Computed values

formula	symmetry	case	theory	remark	result
B3NP2	Imm2	(100) surface, 9.0 Å film	revPBE	-	electron affinity (EA) 4.48 eV
Zr2N	P42/mnm	neutral zirconium vacancy (VZr), 24-atom cell, Zr-rich growth conditions	TPSS	doubtful: it includes the strain energy of another functional's geometry	formation enthalpy 4.15 eV